Simulation summary

formula; space group; system; method; result; lab value
tetragonal Rb2MoCl4Br2; I4/mmm; -; r²SCAN; "lattice constant a 7.139 Å; lattice constant c 10.68 Å; density 3.468 g/cm³; mean distance to the nearest neighbour 2.687 Å"; -
BaAuIn3; I4mm; +1% biaxial strain in the (110) plane; r²SCAN; "lattice constant a 4.815 Å; lattice constant c 12.17 Å; density 7.995 g/cm³; mean distance to the nearest neighbour 2.964 Å; shortest distance from Ba to its first shell of neighbours 3.621 Å; longest distance from Ba to its first shell of neighbours 3.959 Å"; -
MoPt2-type WPt2; -; at 12 GPa; r²SCAN; "lattice constant a 2.736 Å; lattice constant b 3.917 Å; lattice constant c 8.199 Å; density 21.70 g/cm³; mean distance to the nearest neighbour 2.700 Å; shortest distance from Pt to its first shell of neighbours 2.682 Å"; -
rhombohedral Sr2PtZn; R3m; -; r²SCAN; "lattice constant a 4.408 Å; lattice constant c 23.64 Å; density 5.456 g/cm³; mean distance to the nearest neighbour 2.890 Å; shortest distance from Pt to another atom 2.545 Å"; -
orthorhombic Ta2WGe2Si4; C222; -; r²SCAN; "lattice constant a 4.779 Å; lattice constant b 8.376 Å; lattice constant c 6.569 Å; density 10.15 g/cm³; mean distance to the nearest neighbour 2.556 Å"; -
Cd2Sc3InO8; R-3m; -2.4% biaxial strain in the (0001) plane; r²SCAN; "lattice constant a 6.239 Å; lattice constant c 16.03 Å; density 5.553 g/cm³; mean distance to the nearest neighbour 2.117 Å; shortest distance from O to its first shell of neighbours 2.097 Å; longest distance from O to its first shell of neighbours 2.182 Å"; -
tetragonal Cu2HgSnTe4; I-42m; -; r²SCAN; "lattice constant a 6.259 Å; lattice constant c 12.37 Å; density 6.560 g/cm³; mean distance to the nearest neighbour 2.644 Å"; a = 6.191, c = 12.263 Å (stannite, 300 K), density = 6.76 g/cm³ (stannite, 300 K, X-ray)
Cd2GeSiAs4; I-4; -; r²SCAN; "lattice constant a 5.950 Å; lattice constant c 11.12 Å; density 5.276 g/cm³; mean distance to the nearest neighbour 2.446 Å"; -
In5Al2As4Sb3; R3m; -; r²SCAN; "lattice constant a 4.372 Å; lattice constant c 75.16 Å; density 5.177 g/cm³; mean distance to the nearest neighbour 2.634 Å"; -
Cs2NaAlCl6; Fm-3m; -; r²SCAN; "lattice constant a 10.27 Å; density 3.242 g/cm³; mean distance to the nearest neighbour 2.647 Å"; -
cubic Ca3AlO; Pm-3m; -; r²SCAN; "lattice constant a 4.821 Å; density 2.419 g/cm³; mean distance to the nearest neighbour 2.610 Å; mean distance from Al to its 12 nearest neighbours 3.409 Å"; -
monoclinic Ag2PbBr4; C2/m; -; r²SCAN; "lattice constant a 12.67 Å; lattice constant b 4.538 Å; lattice constant c 7.882 Å; density 5.566 g/cm³; mean distance to the nearest neighbour 2.703 Å; β of the conventional cell 102.3 °"; -
NiRhCu8; P2/m; -; r²SCAN; "lattice constant a 4.383 Å; lattice constant b 2.557 Å; lattice constant c 10.45 Å; density 9.581 g/cm³; mean distance to the nearest neighbour 2.516 Å; β of the conventional cell 97.30 °"; -
CaMgZnAl; F-43m; -; r²SCAN; "lattice constant a 6.961 Å; density 3.086 g/cm³; mean distance to the nearest neighbour 3.014 Å; shortest distance from Zn to its first shell of neighbours 3.014 Å; longest distance from Zn to its first shell of neighbours 3.014 Å"; -
orthorhombic Al2B3N5; Imm2; at 9 GPa; r²SCAN; "lattice constant a 2.729 Å; lattice constant b 13.59 Å; lattice constant c 3.967 Å; density 3.531 g/cm³; mean distance to the nearest neighbour 1.624 Å; shortest distance from N to its first shell of neighbours 1.566 Å"; -
tetragonal ordered VNi2Al1.5Ga1.5; I4/mmm; -; r²SCAN; "lattice constant a 3.851 Å; lattice constant c 20.23 Å; density 6.938 g/cm³; mean distance to the nearest neighbour 2.516 Å"; -